Calculated properties

r2SCAN on r2SCAN+rVV10 geometries run on hydroxylated monoclinic HfO2(-111) surface (2.3 terminal OH/nm², 2.3 bridging OH/nm²), N atom (bonded to 2 C and Si, and to Hf of the surface) of intact adsorbed SiH3(NMe2), adsorption density 0.76 nm⁻² finished: net Bader charge of the nitrogen atom in the ground state = -1.45 e, Bader charge of N with the core hole (hole charge included) = -1.30 e, screening electrons gained by the adsorbate with the core hole (Bader count, which overstates charge transfer) = 0.23
r2SCAN on r2SCAN+rVV10 geometries run on hydroxylated α-quartz SiO2(0001) (9.7 geminal OH/nm²), N atom (in C6H20AlN3; bonded to H, 2 C and Al; donating an H bond to O; N-C 1.48 Å, N-Al 1.99 Å) of reacted Al(NMe2)3 (turned into C6H20AlN3 (with H2 from the slab, on O)), adsorption density 0.70 nm⁻² (remark: other products may be lower) finished: net Bader charge of the nitrogen atom in the ground state = -1.36 e, Bader charge of N with the core hole (hole charge included) = -1.28 e, screening electrons gained by the adsorbate with the core hole (Bader count, which overstates charge transfer) = 0.12
r²SCAN run on wurtzite GaN, V_N-In_Ga pair, charge state +3 finished: mean Bader charge on 3 N atoms at 2.5 Å from the defect centre = -1.55 e, mean Bader charge on 2 Ga atoms at 2.9 Å from the defect centre = 1.47 e, Bader charge on a single Ga atom at 3.0 Å from the defect centre = 1.50 e, Bader charge on a single N atom at 3.0 Å from the defect centre = -1.59 e, mean Bader charge on 4 N atoms at 3.4 Å from the defect centre = -1.58 e, mean Bader charge on 2 Ga atoms at 3.8 Å from the defect centre = 1.62 e
r2SCAN on r2SCAN+rVV10 geometries run on bare β-Si3N4 (10-10) surface, surface N atom (bonded to 3 Si; 2.0 Å below the adsorbate-free surface's top heavy atom; N-Si 1.74 to 1.76 Å) beside intact adsorbed aniline, adsorption density 0.76 nm⁻² (remark: at best metastable, as a reacted form is lower; a bond of the surface opens) finished: net Bader charge of the nitrogen atom in the ground state = -2.32 e, Bader charge of N with the core hole (hole charge included) = -1.74 e
r²SCAN run on h-BN (space group P63/mmc, no. 194), N_B-C_B pair, at the measured lattice, charge -1, atom: N with 1 C at 1.28 Å and 1 B at 1.44 Å, 1.3 Å from the defect finished: net Bader charge on N in the ground state = -1.63 e, change in N Bader charge relative to the perfect crystal = 0.59 e